{"formula": "Zr4Co4AlIn", "sg": "C2/m, monoclinic", "xc": "vdW-DF-cx", "density of states within about 0.2 eV of the Fermi level [states/eV per atom]": 0.941}
{"formula": "Ta2Se3", "sg": "P21/m", "case": "+1.5% biaxial strain in the (001) plane", "xc": "OFR2", "density of states within about 0.2 eV of the Fermi level [states/eV per atom]": 0.426}
{"formula": "CsCl-type MnRh", "xc": "HISS", "density of states within about 0.2 eV of the Fermi level [states/eV per atom]": 0.422, "spin polarisation near the Fermi level [%]": 7.77, "largest spin moment on one atom [μB]": 4.268, "experiment": "MnRh (tetragonal CuAu (L1_0) type, P4/mmm): ordered moment = 2.3 μB (for Mn, 77 K, neutron diffraction)"}
{"formula": "Co2PdNi6", "sg": "C2/m, monoclinic", "xc": "MS-B86bl", "density of states within about 0.2 eV of the Fermi level [states/eV per atom]": 0.897, "spin polarisation near the Fermi level [%]": -68.43, "largest spin moment on one atom [μB]": 1.866}
{"formula": "WCo5PtAl", "sg": "Amm2, orthorhombic", "xc": "rSCAN", "density of states within about 0.2 eV of the Fermi level [states/eV per atom]": 0.778, "spin polarisation near the Fermi level [%]": -42.83, "largest spin moment on one atom [μB]": 1.314}
{"formula": "Y2PdAg", "sg": "Fm-3m, cubic", "xc": "HSE06", "density of states within about 0.2 eV of the Fermi level [states/eV per atom]": 0.550, "mean Fermi velocity [10⁵ m/s]": 7.241}
{"formula": "dinickel germanide (Ni2Ge)", "sg": "P63/mmc, hexagonal", "xc": "HSE06", "density of states within about 0.2 eV of the Fermi level [states/eV per atom]": 0.364}
{"formula": "ε-titanium(II) oxide", "case": "(0001) biaxial strain, ε = -0.75%", "xc": "r2SCAN+rVV10", "density of states within about 0.2 eV of the Fermi level [states/eV per atom]": 0.104}